With BLYP, we obtain for ordered Mg0.5Zn1.5CuO3 (P31m) an average DOS within approximately ±0.4 eV of the Fermi level of 0.633 states/eV per atom and a highest spin moment of any atom of 0.000 Bohr magnetons. Calculations on Nb2NiAl3 (R-3m) with LDA (remark: without LO-TO splitting) yield a maximum zone-center phonon frequency (no LO-TO splitting) of 553 cm^-1. With r²SCAN, we obtain for RbFeCl3 (Pm-3m) a total magnetic moment per atom of 0.00 μB per atom. Calculations on V2B (I4/mcm) with AM05 yield an average DOS within approximately ±0.2 eV of the Fermi level of 0.615 states/eV per atom. Calculations on ordered MoS0.5Se0.5Te (P3m1) with r²SCAN+rVV10 yield a volume of 22.3 Å³/atom. Calculations on Hf4IrRh3As4 (P-43m) with PET-OMAD-S+D3(BJ) (machine-learned potential) yield a G_VRH of 61.15 GPa, a Hill-averaged Young's modulus of 165.3 GPa, a C11 of 245.0 GPa, a C12 of 155.6 GPa, a C44 of 75.42 GPa and a Poisson's ratio (Voigt–Reuss–Hill average) of 0.351. Calculations on HfZr3Mo2Si4 (Amm2) (-1% biaxial strain in the (001) plane) with rMS-RPBEl yield an average DOS within approximately ±0.2 eV of the Fermi level of 0.333 states/eV per atom. Calculations on ordered Ba0.5Sr0.5SbO3 (Cm) with LDA (remark: doubtful: it includes the strain energy of another functional's geometry) yield a ΔHf of -2.42 eV per atom. Calculations on Ca2ScRuO6 (C2/m) (lattice fixed to that of Sr2ScRuO6) with MGGAC yield a total magnetic moment per atom of 0.30 μB per atom. With HSE06, we obtain for CsTlPdSe2 (Imm2) an electron band mass of 0.66 m_e. Calculations on Cu2SiTe3 (Imm2) (at 2 GPa) with PBEsol yield a Debye temperature derived from elastic moduli of 239.1 K. With HSE06, we obtain for ordered Ga0.5Al0.5As (Pmc2_1) a calculated minimum direct energy gap of 1.854 eV.